Simulation summary

Q: What does DFT (LDA) give for WMoRu5Ir (space group Amm2) (remark: doubtful: it includes the strain energy of another functional's geometry)?
A: The formation energy per atom is -0.14 eV/atom.

Task: estimate the DFT (r2SCAN) result for B4 Fe7 Ni1 (space group No. 35) (remark: doubtful: it includes the strain energy of another functional's geometry).
Answer: formation energy per atom -0.21 eV/atom